amorphous InGaZnO4, O atom (bonded to 3 In and 1 Zn; 3.76 Å from the defect) at interstitial H (charge -1; as a hydroxyl; nearest metals Zn at 2.4 Å, Zn at 2.6 Å, In at 2.8 Å, In at 2.8 Å and In at 2.9 Å) by LAK on r2SCAN geometries (remark: such values missed their lab check; a learned potential made the glass; it may ionize in a larger cell; metals trap two of the electrons, and in HSE06 such forms are almost never as stable as charge +1) → ¹⁷O QCC (C_Q) 3.70 MHz
amorphous phase of In-Ga-Zn-O with 2:1:2 cation stoichiometry, O atom (bonded to 3 In and 1 Zn at 1.95 to 2.64 Å), no defects, quench #4 by r²SCAN (remark: such values missed their lab check; a learned potential made the glass) → ¹⁷O QCC (C_Q) 2.72 MHz, EFG tensor asymmetry 0.40
amorphous In-Zn oxide (In:Zn = 1:2), O atom (bonded to 3 In and 1 Zn; 2.97 Å from the defect) at an O vacancy (charge +2; the missing O was bonded to 3 In and 2 Zn; nearest metals Zn at 2.2 Å, In at 2.4 Å, In at 2.4 Å, Zn at 2.4 Å and In at 2.6 Å) by r²SCAN (remark: such values missed their lab check; a learned potential made the glass) → ¹⁷O QCC (C_Q) 1.49 MHz, EFG tensor asymmetry 0.14
amorphous phase of In-Ga-Zn-O with 4:2:3 cation stoichiometry, O atom (bonded to 3 In; 2.60 Å from the defect) at an O vacancy holding two H (charge 0; as two H on metals; the missing O was bonded to 3 In; nearest metals In at 2.0 Å, In at 2.2 Å, In at 2.3 Å, Ga at 3.0 Å and Zn at 3.1 Å) by LAK on r2SCAN geometries (remark: such values missed their lab check; a learned potential made the glass) → ¹⁷O QCC (C_Q) 4.93 MHz
amorphous phase of In-Ga-Zn-O with 5:1:6 cation stoichiometry, O atom (bonded to 1 In and 3 Zn; 3.68 Å from the defect) at interstitial H (charge -1; as a hydroxyl; nearest metals Zn at 2.4 Å, Zn at 2.5 Å, In at 2.6 Å, In at 2.6 Å and In at 3.1 Å) by LAK on r2SCAN geometries (remark: such values missed their lab check; a learned potential made the glass; it may ionize in a larger cell; metals trap two of the electrons, and in HSE06 such forms are almost never as stable as charge +1; includes a lasting rearrangement of the glass) → ¹⁷O QCC (C_Q) 2.49 MHz
amorphous phase of In-Ga-Zn-O with 1:1:4 cation stoichiometry, O atom (bonded to 1 Ga and 3 Zn; 3.12 Å from the defect) at an O vacancy holding one H (charge -1; as H on metal; the missing O was bonded to 1 In, 1 Ga and 1 Zn; nearest metals Ga at 2.0 Å, In at 2.1 Å, Zn at 2.4 Å, In at 3.2 Å and Zn at 3.5 Å) by LAK on r2SCAN geometries (remark: such values missed their lab check; a learned potential made the glass; it may ionize in a larger cell; metals trap two of the electrons, and in HSE06 such forms are almost never as stable as charge +1) → ¹⁷O QCC (C_Q) -2.46 MHz
amorphous In-Ga-Zn oxide (In:Ga:Zn = 1:3:6), O atom (bonded to 1 Ga and 2 Zn at 1.83 to 2.13 Å), defect-free, quenched sample 2 by HSE06 on r2SCAN geometries (remark: such values missed their lab check; a learned potential made the glass) → ¹⁷O QCC (C_Q) 5.64 MHz